Crystal, Space group, System, Functional, Remark, Result
ordered Hf0.5Zr0.5O2, Pc, "Al–Ta defect pair (AlHf–TaHf), polar orthorhombic phase, Hf and Zr in alternate (001) planes, charge +1, spin 1/2, about C1 symmetry, nucleus: Ta with 7 O at 1.92 to 2.28 Å, part of the defect, 4.18 Å from the atom with the most spin", PBEsol on HSE06 geometries, -, net spin on the atom (in its Voronoi cell) 0.000 electrons
a free-standing (-111) film of 6 cation layers cut from monoclinic (P21/c) ZrO2, -, "with 2 H2O taken up on each face, doped with 1 Si for Zr per 44 Å² cell, dopants in the second cation layer", LDA on r2SCAN+rVV10 geometries, not checked against measurements, solution energy (taking up α-cristobalite and giving off monoclinic ZrO2) 1.335 eV per Si
bare monoclinic HfO2(001), -, "B atom (bonded to 4 H and B; 1.5 Å above the adsorbate-free surface's top heavy atom) of intact adsorbed B2H6, coverage 0.95 per nm²", HSE06 ΔSCF on r2SCAN+rVV10 geometries, "its lab check passed, but had no case like this; the surface is metastable, as it has a lower form; at best metastable, as a reacted form is lower; a bond of the surface opens", "core-level B 1s binding energy (from the vacuum level of the adsorbate-free surface, calibrated to one measured line) 196.72 eV"
amorphous Si3N4 with surface NH2 (4.3 nm⁻²) and NH (4.3 nm⁻²), -, "band of the antisymmetric C-H stretch of CH3 bonded to N (the 2nd highest in wavenumber of 3 such; 4 modes per cell) at the reacting site after the step N-H* + Hf(NMe2)4 → N-Hf(NMe2)3* + HNMe2, in-plane cell area of 1.2 nm²", PBEsol, "one small patch, and a learned potential made the glass; the product may have lower forms", mean length of the stretching bonds 1.106 Å